First-principles data

At the ωB97X-D3(BJ) level, gaseous Hf(NMe2)3(SMe)⁻ (doublet, anion of: tris(dimethylamido)(methanethiolato)hafnium) (remark: the ion is at best metastable) shows a widest N–Hf–S angle of 138 deg.